Task: estimate the MACE-MPA-0 (machine-learned potential) result for TaNbMo (P3m1).
Answer: elastic modulus C$_{44}$ 85.28 GPa, Poisson's ratio (Voigt–Reuss–Hill average) 0.390, longitudinal sound velocity v$_{l}$ (polycrystalline) 5.085 km s⁻¹, transverse wave speed c$_{T}$ in a polycrystalline solid 2.163 km s⁻¹ and θ$_{D}$ from elastic constants 281.6 K

Task: estimate the GGA-PBE result for W$_{2}$MoO$_{9}$ (Cmmm) (+2% equibiaxial strain in (010)).
Answer: mean atomic volume 15.9 Å^3/atom

Q: What does r²SCAN+rVV10 give for NiPdSi2 (P21) (at 4 GPa)?
A: The density of states at the Fermi level is 0.237 states/eV per atom.

Task: estimate the GGA-PBEsol result for a sheet of Sc$_{2}$SeTe$_{2}$.
Answer: electron affinity 5.05 eV

Task: estimate the MS2 result for Na$_{3}$Cl$_{2}$I (P-3m1).
Answer: CBM effective mass 0.40 m₀

Q: What does r2SCAN meta-GGA give for Sn2HfGeN4 (Cm)?
A: The m$_{h}$* (harmonic average over directions) is 0.528 m₀.

Q: What does PET-OMAD-S (machine-learned potential) give for Ag3In3AuSb (Pmm2)?
A: The lowest q = 0 optical phonon frequency ν$_{opt}$ (minus sign if imaginary) is -32.79 cm⁻¹.

Task: estimate the PET-OMat-S (machine-learned potential) result for TiGeSi (Fdd2) (+1.6% biaxial strain in (001), no Poisson relaxation).
Answer: energy relative to the unstrained structure 8.328 meV/atom and mean biaxial stress (tension positive) 5.264 GPa